Simulation summary

1. AlB2Mn5Zr2 [P4/mbm, No. 127]: DFT (r2SCAN) electrons per atom (filled shells, Zr 4d) 3.1, band centre from the Fermi level (filled shells, Zr 4d) -2.48 eV, electrons per atom (filled shells, Mn 3d) 5.8, band centre from the Fermi level (filled shells, Mn 3d) -2.35 eV, electrons per atom (filled shells, Al 3p) 2.6, band centre from the Fermi level (filled shells, Al 3p) -3.06 eV
2. Ge4Ni11Sc3 [P6_3/mmc, No. 194]: DFT (r2SCAN) calculated band gap 0.00 eV
3. InMg8Zn2 [C2/m, No. 12]: DFT (r2SCAN) states at the Fermi level 0.40 per eV per atom
4. Mg3Sn5 [P4/mmm]: DFT (r2SCAN) resistivity times mean free path along worst axis 16.3 ×10⁻¹⁶ Ω m²
5. BaInSb [Cm, No. 8]: r²SCAN+rVV10 electrons per atom (filled shells, Ba 5p) 6.0, band centre from the valence band top (filled shells, Ba 5p) -13.69 eV, electrons per atom (filled shells, In 5s) 1.5, band centre from the valence band top (filled shells, In 5s) -4.53 eV, electrons per atom (filled shells, In 5p) 2.0, electrons per atom (filled shells, Sb 5s) 1.6
6. Y2NiAu3Ga4 [P-4m2]: DFT (r2SCAN) unscreened plasma energy of free electrons 5.27 eV, least unscreened plasma energy over polarisations 4.90 eV, lowest plasmon 13.70 eV, plasmonic quality −ε1/ε2 at 633 nm 0.33, sunlight absorbed by an opaque piece 37 %, daylight through a 10 nm film 30 %
7. K3PaS8Y3 [R-3m, No. 166]: r²SCAN+rVV10 volume 27.4 Å³/atom
8. Ba2N2Rh [I4/mmm, No. 139]: DFT (r2SCAN) bulk modulus 63 GPa
9. Au2CuPd [P4/mmm, No. 123]: DFT (r2SCAN) interband ε2 (3 eV) 9.3, interband ε2 (5 eV) 5.0
10. CsGeSb [P3m1]: r²SCAN+rVV10 nearest neighbours (Ge–Sb) 2.76 Å, nearest neighbours (Cs–Ge) 3.57 Å
11. La2Pd2Zn3 [C2/m, No. 12]: DFT (r2SCAN) mean Bader basin volume (La) 23.4 Å³, mean Bader basin volume (Pd) 22.5 Å³, mean Bader basin volume (Zn) 18.0 Å³
12. Br6CuRa2 [P2_1/c, No. 14]: r²SCAN+U+rVV10 mean Bader basin volume (Ra) 30.7 Å³, mean Bader basin volume (Cu) 12.3 Å³, mean Bader basin volume (Br) 37.2 Å³
13. Ba2MnPuS5 [Cmc2_1, No. 36]: r²SCAN+rVV10 electron mass (along a) 37 m_e, electron mass (along c) 47 m_e
14. F15LaZr3 [R3m, No. 160]: DFT (r2SCAN) electron mass (in the ab plane) 18 m_e, electron mass (along c) 19 m_e
15. Au2Pd3Sb [Cmmm, No. 65]: DFT (r2SCAN) elastic constant (C11) 181 GPa, elastic constant (C12) 107 GPa, elastic constant (C13) 146 GPa, elastic constant (C22) 173 GPa, elastic constant (C23) 155 GPa, elastic constant (C33) 169 GPa
16. MgY3Zn2 [P4/mmm, No. 123]: DFT (r2SCAN) permittivity at 633 nm (ε1) -1.9, permittivity at 633 nm (ε2) 18
17. F6IrSr [R-3, No. 148]: DFT (r2SCAN) mean Bader charge (Sr) 1.77 e, mean Bader charge (Ir) 2.19 e, mean Bader charge (F) -0.66 e
18. 6H-Ba3O9Ru2Y: DFT (r2SCAN) mean Bader charge (Ba) 1.61 e, mean Bader charge (Y) 2.19 e, mean Bader charge (Ru) 1.94 e, mean Bader charge (O) -1.21 e
19. ordered BaZn2Sn1.5Ge0.5 [P-4m2, No. 115]: DFT (r2SCAN) interband ε2 (0.5 eV) 38, interband ε2 (0.75 eV) 21, interband ε2 (1 eV) 11, interband ε2 (1.25 eV) 8.9, interband ε2 (1.5 eV) 14, interband ε2 (2 eV) 23
20. YSc2In [P4/mmm]: DFT (r2SCAN) wavelength (dip in reflectance) 430 nm, reflectance (dip in reflectance) 36 %
21. Mg2Pd4Ag3 [C2/m]: DFT (r2SCAN) elastic constant (C46) -4.7 GPa
22. ordered Cs0.25Rb0.25K0.5I [P2/m, No. 10]: r²SCAN+rVV10 hole mass (along [101]) 2.4 m_e, hole mass (along b) 2.4 m_e, hole mass (along [10−1]) 2.9 m_e
23. K3PaSe8 [I-42m, No. 121]: r²SCAN+rVV10 volume 31.0 Å³/atom
24. Cu2In2MgS5 [Cm, No. 8]: DFT (r2SCAN) electrons per atom (filled shells, Cu 3d) 9.8, band centre from the valence band top (filled shells, Cu 3d) -1.71 eV, electrons per atom (filled shells, In 5s) 1.0, band centre from the valence band top (filled shells, In 5s) -7.47 eV, electrons per atom (filled shells, In 5p) 1.5, electrons per atom (filled shells, S 3p) 4.9